Computed values

| Crystal | Symmetry | Case | Method | Result |
|---|---|---|---|---|
| hexagonal HfCu₂ | P6/mmm | biaxial ε∥ = +1.5%, (0001) plane | hybrid DFT (HSE06) | density of states within about 0.2 eV of the Fermi level 0.396 states/eV per atom; mean Fermi velocity 5.500 10⁵ m/s; mean in-plane stress, positive in tension 4.194 GPa |
| AlB2-type VB2 | P6/mmm | +3% uniaxial strain along [0001], other dimensions held | DFT (LDA) | density of states within about 0.2 eV of the Fermi level 0.427 states/eV per atom; mean Fermi velocity 4.754 10⁵ m/s; energy relative to the unstrained cell 10.71 meV/atom; uniaxial stress, positive in tension 14.99 GPa |